RPBE on r2SCAN geometries predicts that W impurity in cubic AlRh [Pm-3m] (element-rich limits at μi = μi(pure element) or where a vacancy formation energy reaches zero, other compounds neglected) (remark: the same calculation in r2SCAN missed its lab check) has a Rh-rich equilibrium activation enthalpy of diffusion via V_Rh, with its most stable site as the zero of energy of 6.09 eV, an activation energy for Al-vacancy-mediated diffusion at equilibrium under Rh-rich conditions, referenced to the most stable site of 3.00 eV, an activation energy for Rh-vacancy-mediated diffusion at equilibrium under Al-rich conditions, referenced to the most stable site of 3.49 eV and an Al-rich equilibrium activation enthalpy of diffusion via V_Al, with its most stable site as the zero of energy of 6.74 eV.